Calculated properties

PtV2Se7 in C2/m, #12 | r²SCAN+rVV10 | formation energy: -0.57 eV/atom